Formula, Symmetry, Case, Functional, Remark, Lowest plasmon energy (best-conducting or mean polarization) [eV]
magnesium diazide, "P6₃/m, no. 176", "wavelength: 800, thickness: 10", "PBEsol, for the best-conducting or the mean polarisation", -, 3.61
CaPtGa, Pnma, -, "r²SCAN, for the best-conducting or the mean polarisation", -, 12.96
LuPdGe, P-62m, -, "r²SCAN, for the best-conducting or the mean polarisation", -, 15.68
Ca₂NiCd, "Cmcm, no. 63", -, "r²SCAN, for the best-conducting or the mean polarisation", -, 9.18
CaZn₃Ga₂, "P6/mmm, no. 191", -, "r²SCAN, for the best-conducting or the mean polarisation", -, 12.50
AlB2-type hafnium diboride, "P6/mmm, no. 191", -, "r²SCAN, for the best-conducting or the mean polarisation", above a zero of ε1 at 0.84 eV that is too damped to count, 22.09
Th₂C, "Fd3̄m, no. 227", -, "r²SCAN, for the best-conducting or the mean polarisation", above a zero of ε1 at 2.89 eV that is too damped to count, 14.05
ScRu3C, Pm-3m, -, "r²SCAN, for the best-conducting or the mean polarisation", -, 10.20
BaMg2Cd2, I4/mmm, "wavelength: 300, thickness: 10", "PBEsol, for the best-conducting or the mean polarisation", -, 8.18
LiMg₂Sn, "I4/mmm, no. 139", -, "r²SCAN, for the best-conducting or the mean polarisation", -, 12.31
1T-niobium(IV) selenide, -, -, "r²SCAN+rVV10, for the best-conducting or the mean polarisation", -, 20.72
lutetium tritelluride, "P4/nmm, no. 129", -, "r²SCAN+rVV10, for the best-conducting or the mean polarisation", -, 16.87